First-principles data

Calculations on ordered Ba₀.₇₅Sr₀.₂₅SnO₃ (space group Pmmm, No. 47) with r²SCAN yield an average volume per atom of 14 A^3/atom. Experiment gives Co (P63/mmc) a mean surface energy of 2.1 J/m² (β (HCP)). With r²SCAN, we obtain for alpha-Co (space group P6₃/mmc, No. 194) a crystal elongation from the Wulff construction of 1, an ECS flatness of 1.04, a percentage of total facet area from the dominant form in the equilibrium morphology of 40 %, an area-averaged γ of the equilibrium crystal shape (ECS) of 2.41 J/m^2, a formation energy of a 5-nanometer particle of 0.231 eV atom⁻¹ and a sphericity of the equilibrium crystal shape of 0.95. Calculations on the (310) face of Ni5 Si1 Zn2 (space group Cmmm, No. 65) (no spin) with r²SCAN yield a work function Φ of 4.5 eV. With r2SCAN+D4, we obtain for Cl1 Y1 (space group R-3m, No. 166) a G of 13 GPa and a Young's modulus (Y) of 33 GPa. With r²SCAN, we obtain for the (30-31) surface of ThFe3Al2 (space group P6/mmm) a surface energy γ of 1.8 J/m^2. With r²SCAN, we obtain for B4 Pu1 Sc1 (space group P6/mmm, No. 191) a magnetic moment per atom of 0.0 μB per atom. Calculations on merwinite (Ca₃MgSi₂O₈) with HSE06 yield a theoretical minimum direct energy gap of 6.85 eV. Calculations on Cs1 Ga1 O2 (space group Fd-3m, No. 227) with HSE06 yield a magnetic moment per atom of 0.0 μB per atom. Calculations on Ga3 Y2 Zn1 (space group P3m1, No. 156) with r²SCAN yield a B_0 of 77 GPa. Calculations on B6 Ge2 O16 Sr3 (space group P-1, No. 2) with HSE06 yield a theoretical minimum direct energy gap of 6.73 eV. With r2SCAN+rVV10, we obtain for BiCuS2 (space group Pnma) a magnetic moment per atom of 0.0 μB per atom. Calculations on La4 N4 O1 Sr1 (space group I4/mmm, No. 139) with r²SCAN yield a magnetic moment per atom of 0.0 μB per atom. Calculations on the (100) face of Fe5 Ge1 (space group C2/m, No. 12) with r²SCAN yield a surface energy γ of 2.2 J/m^2. Calculations on Li4 Ni3 O16 Sb2 Sn3 (space group Cm, No. 8) with r2SCAN+U yield a largest site-resolved magnetic moment of 1.68 μ_B, a saturation magnetic polarisation J_s of 0.00 T and a ferromagnetic stabilization energy relative to the lowest competing magnetic order of -4 meV per magnetic atom. Calculations on AuPO4 (space group C2/c) with HSE06 yield an average volume per atom of 15 A^3/atom. With HSE06, we obtain for Al2 Ca1 P2 (space group P6₃/mmc, No. 194) a magnetic moment per atom of 0.0 μB per atom.